Crystal	System	Theory	Remark	Standard Gibbs energy change at 25 °C [kJ/mol]
the aqueous conversion of [Y(C2O4)(OH)(H2O)5] (dodecahedral, singlet, ligand bound by 2 carboxyl O) to [Y(C2O4)(OH)(H2O)4] (pentagonal bipyramidal, singlet, ligand bound by 2 carboxyl O)	balanced by liquid water; ligand, in any protonation state: oxalate	PBE0-D3(BJ)/SMD//B3LYP-D4 with no outer waters	not checked against measurements	-13.0
aqueous conversion of [WCl2(OH)3(H2O)]⁻ (octahedral, triplet) to [WCl2(OH)3]⁻ (trigonal bipyramidal, triplet)	balanced by liquid water	ωB97M-V/SMD//B3LYP-D4 with no outer waters	not checked against measurements	0.0
aqueous conversion of [Y(C4H5O6)(H2O)6]²⁺ (dodecahedral, singlet, ligand bound by 1 alcohol OH and 1 carboxyl O, protonated at alcohol O, carboxyl O and coordinated alcohol O) to [Y(C4H5O6)(H2O)7]²⁺ (dodecahedral, singlet, ligand bound by 1 carboxyl O, protonated at alcohol O ×2 and carboxyl O)	balanced by liquid water; ligand, in any protonation state: L-tartrate	r2SCAN-D4/SMD//B3LYP-D4 with no outer waters	not checked against measurements	21.3
aqueous conversion of [CeF3(OH)(H2O)2]⁻ (roughly octahedral, doublet) to [CeF3(OH)(H2O)]⁻ (trigonal bipyramidal, doublet)	balanced by liquid water	LC-ωPBE-D3(BJ)/SMD//B3LYP-D4 with no outer waters	not checked against measurements	-7.5
aqueous conversion of [Ce(C3H2O4)(OH)(H2O)4]⁺ (distorted pentagonal bipyramidal, singlet, ligand bound by 2 carboxyl O) to [Ce(C3H3O4)(OH)2(H2O)5]⁺ (dodecahedral, singlet, ligand bound by 1 carboxyl O, protonated at carboxyl O)	balanced by liquid water; ligand, in any protonation state: malonate	r2SCAN-D4/SMD//B3LYP-D4 with no outer waters	not checked against measurements	17.6
aqueous conversion of [Y(C2H3O2)2(H2O)5]⁺ (tricapped trigonal prismatic, singlet, ligand bound by 4 carboxyl O) to [Y(C2H3O2)2(H2O)4]⁺ (dodecahedral, singlet, ligand bound by 4 carboxyl O)	balanced by liquid water; ligand, in any protonation state: acetate	PBE0-D3(BJ)/SMD//B3LYP-D4 with no outer waters	not checked against measurements	-6.8
aqueous conversion of [V(C2H4O2)(OH)(H2O)4]²⁺ (octahedral, triplet, ligand bound by 1 carboxyl O, protonated at carboxyl O) to [V(C2H3O2)(H2O)5]²⁺ (octahedral, triplet, ligand bound by 1 carboxyl O)	balanced by liquid water; ligand, in any protonation state: acetate	ωB97M-V/SMD//B3LYP-D4 with 12 explicit outer waters and a learned potential's vibrations	not checked against measurements; unsure by about 10 kJ/mol	2.0
aqueous conversion of [Cu(C5H7O2)2(H2O)2] (octahedral, doublet, ligand bound by 4 carbonyl O) to [Cu(C5H7O2)2(H2O)] (square pyramidal, doublet, ligand bound by 4 carbonyl O)	balanced by liquid water; ligand, in any protonation state: acetylacetonate	LC-ωPBE-D3(BJ)/SMD//B3LYP-D4 with no outer waters	not checked against measurements	-11.0
the aqueous conversion of [WO3(C2H4O2)(H2O)]²⁻ (distorted octahedral, singlet, ligand bound by 2 alcohol O) to [WO3(C2H4O2)]²⁻ (trigonal bipyramidal, singlet, ligand bound by 2 alcohol O)	balanced by liquid water; ligand, in any protonation state: ethylene glycol	r2SCAN-D4/SMD//B3LYP-D4 with no outer waters	not checked against measurements	-11.8
aqueous conversion of [MoO(HPO4)(H2O)4] (distorted octahedral, singlet, ligand bound by 1 phosphoryl O, protonated at phosphoryl O) to [Mo(HPO4)(OH)2(H2O)3] (octahedral, triplet, ligand bound by 1 phosphoryl O, protonated at phosphoryl O)	balanced by liquid water; ligand, in any protonation state: phosphate	LC-ωPBE-D3(BJ)/SMD//B3LYP-D4 with no outer waters	not checked against measurements	-20.0
the aqueous conversion of [Ca(C2O4)(OH)(H2O)6]⁻ (distorted dodecahedral, singlet, ligand bound by 1 carboxyl O) to [Ca(C2O4)(OH)(H2O)4]⁻ (capped trigonal prismatic, singlet, ligand bound by 2 carboxyl O)	balanced by liquid water; ligand, in any protonation state: oxalate	LC-ωPBE-D3(BJ)/SMD//B3LYP-D4 with no outer waters	not checked against measurements	-31.5
aqueous conversion of [ReO2(C6H6O7)(OH)(H2O)] (distorted octahedral, singlet, ligand bound by 1 alcohol O and 1 carboxyl O, protonated at carboxyl O ×2) to [ReO2(C6H6O7)(OH)] (octahedral, singlet, ligand bound by 1 alcohol O and 2 carboxyl O, protonated at carboxyl O ×2)	balanced by liquid water; ligand, in any protonation state: citrate	LC-ωPBE-D3(BJ)/SMD//B3LYP-D4 with no outer waters	not checked against measurements	-19.4